r²SCAN on r²SCAN+rVV10 geometries run on hydroxylated hexagonal La2O3(0001), with 10.0 OH per nm², F atom (in F5W; bonded to W, and to La of the surface) of the adsorbed product of the step O-H* + WF6 → O-WF5* + HF, coverage 0.83 per nm² (remark: one of several forms of this termination; the surface is metastable, as it has a lower form; the product may have lower forms) finished: Bader charge of F (ground state) = -0.74 e
DFT-r2SCAN run on monoclinic HfO2 (space group P21/c), Lu on Hf's site next to interstitial F, charge -2, atom: F with 2 Hf at 2.18 to 2.26 Å, 7 O at 2.31 to 2.79 Å and 1 Lu at 2.44 Å, part of the defect finished: Bader charge of F (ground state) = -0.80 e